DFT results

Compound  Symmetry  System  Theory  Remark  Result
RbMgBi  P4/nmm, tetragonal  -1.5% biaxial strain in the (110) plane  B1WC  -  calculated smallest direct gap 1.254 eV; energy relative to the unstrained cell 2.557 meV/atom; mean in-plane stress, positive in tension -0.752 GPa
FeRh2In  R-3m  -1% biaxial strain in the (0001) plane  r²SCAN  not the ground state  strain normal to the (0001) plane 0.926 %
GaAlS2  Pnma  -  PET-OMat-S (machine-learned potential)  -  formation energy -0.78 eV per atom
Mg2ZnSSeTe  C2, monoclinic  -  HSE06  -  mean distance from Mg to its 4 nearest neighbours 2.586 Å; mean distance from Zn to its 4 nearest neighbours 2.545 Å
Sr2HfZrP4  P2/m, monoclinic  -  BLYP  -  formation energy -1.35 eV per atom
bct Si  I4/mmm  +1.5% uniaxial strain along [001], other dimensions held  r²SCAN  -  mean distance to the nearest neighbour 2.360 Å; shortest distance from Si to its first shell of neighbours 2.360 Å; longest distance from Si to its first shell of neighbours 2.384 Å
K3AuO2  Ibam, orthorhombic  -  PBEsol  -  formation energy -1.01 eV per atom
Ta2MoN3  R32, rhombohedral  -  r²SCAN+SOC  -  density of states within about 0.2 eV of the Fermi level 0.366 states/eV per atom